## AcHBrI (No. 160), Se at the Br position, 1 out of 7
MS-B86bl results
remark: doubtful: it includes the strain energy of another functional's geometry
substitution energy: 2.56 eV

## GaAlO3 (Cm), Hg substituting for Ga (site 2 of 3), 1 in 9
HSE results
substitution energy: 5.81 eV

## chalcopyrite copper indium ditelluride, Ga at the In position, 1 out of 8
r²SCAN results
substitution energy: 0.16 eV

## Hf5TiN6 (P-6m2), Bi substituting for Hf (site 3 of 3), 1 in 20
SevenNet-0 (machine-learned potential) results
substitution energy: 7.05 eV

## silver tetrathioarsenate (No. 31), Se at the Ag position (site 2 of 2), 1 out of 12
r²SCAN+rVV10 results
remark: doubtful: it includes the strain energy of another functional's geometry
substitution energy: 1.35 eV

## cadmium indium oxide (No. 141), Y at the Cd position, 1 out of 4
PET-OMat-S (machine-learned potential) results
substitution energy: -4.92 eV

## LaAl3O6 (No. 15), Y at the La position, 1 out of 4
r²SCAN+D3(BJ) results
substitution energy: 0.01 eV

## NbNi5 (No. 216), vanadium at the Nb position, 1 out of 4
optB88-vdW results
remark: doubtful: it includes the strain energy of another functional's geometry
substitution energy: 1.09 eV

## InGa3PAs3 (No. 1), Se at the As position (next to 2 Ga and 2 In), 1 out of 12
GGA-PBEsol results
remark: doubtful
substitution energy: -0.02 eV

## Hf2Zr2S7Se (No. 156), Br at the S position (site 1 of 7), 1 out of 28
HSE06+D3(BJ) results
substitution energy: 0.35 eV

## Mg3Ga2Si3N8 (P-4), Al substituting for Ga (site 1 of 2), 1 in 4
MACE-MPA-0+D3(BJ) (machine-learned potential) results
substitution energy: -1.89 eV

## indium(II) telluride-II, Zr at the In position, 1 out of 16
PET-OMAD-S (machine-learned potential) results
substitution energy: -0.95 eV

## Pt2Zn3Sn2 (P63/mmc), Ag substituting for Zn (9-fold site), 1 in 18
HSE results
remark: doubtful: it includes the strain energy of another functional's geometry
substitution energy: 0.91 eV

## PdAu3Ag5Sn3 (No. 156), In at the Pd position, 1 out of 4
r²SCAN+SOC results
remark: doubtful: it includes the strain energy of another functional's geometry
substitution energy: 0.30 eV

## gamma-MoC (P-6m2), Lu substituting for Mo, 1 in 18
r²SCAN+SOC results
substitution energy: 2.29 eV

## Fe3Pt5 (No. 10), Ni at the Fe position (next to 2 Fe and 10 Pt), 1 out of 12
GGA-PBEsol results
substitution energy: 0.34 eV

## Rb2AgBr3 (Pnma), Pt substituting for Ag, 1 in 8
r²SCAN+rVV10 results
remark: doubtful: it includes the strain energy of another functional's geometry
substitution energy: 2.69 eV

## TiSn4S2Se8 (P3m1), Cl substituting for S (site 2 of 2), 1 in 6
r²SCAN+D3(BJ) results
remark: doubtful
substitution energy: -0.18 eV

## B2 NiMn (No. 221), Cd at the Mn position, 1 out of 16
PET-OMat-S (machine-learned potential) results
substitution energy: 0.53 eV

## Sr2Pt4Ga3Bi (C222), Sn substituting for Ga (4-fold site), 1 in 9
r²SCAN results
substitution energy: 0.13 eV

## Ti2TaB6 (No. 191), C at the B position, 1 out of 18
HSE results
remark: doubtful
substitution energy: 2.32 eV

## cubic barium zirconium oxide (No. 221), Li at the Zr position, 1 out of 8
r²SCAN results
substitution energy: 12.07 eV

## Au8AgZn5 (No. 82), In at the Zn position (site 1 of 2), 1 out of 10
r²SCAN+SOC results
remark: doubtful
substitution energy: 0.25 eV

## InGa5PAs5 (No. 3), Fe at the Ga position (site 2 of 3), 1 out of 10
r²SCAN+rVV10 results
remark: doubtful: it includes the strain energy of another functional's geometry
substitution energy: 1.63 eV

## Mo3SnS6Se2 (No. 156), N at the S position (site 2 of 6), 1 out of 18
r²SCAN results
remark: doubtful: it includes the strain energy of another functional's geometry
substitution energy: 2.18 eV

## K2NaFeO3 (No. 67), S at the O position (next to 1 Fe), 1 out of 12
GGA-PBEsol results
substitution energy: 1.34 eV

## Hf5Ga (No. 65), Ge at the Ga position, 1 out of 6
GGA-PBEsol results
substitution energy: -0.22 eV

## Sr3Pt4Ga7 (No. 2), Zn at the Pt position (5-fold site), 1 out of 8
PET-OMat-S (machine-learned potential) results
substitution energy: 1.44 eV

## rutile ruthenium oxide, As at the Ru position, 1 out of 8
vdW-DF2 results
remark: doubtful: it includes the strain energy of another functional's geometry
substitution energy: 1.18 eV

## Ag3SiTe4 (No. 121), As at the Si position, 1 out of 5
LDA results
remark: doubtful: it includes the strain energy of another functional's geometry
substitution energy: 0.63 eV

## Ga4TeSe3 (No. 31), Ge at the Ga position (site 3 of 4), 1 out of 16
r²SCAN+rVV10 results
remark: doubtful: it includes the strain energy of another functional's geometry
substitution energy: 1.80 eV

## ZrIrRhIn (No. 119), Cu at the Ir position, 1 out of 8
GGA-PBEsol results
substitution energy: 1.26 eV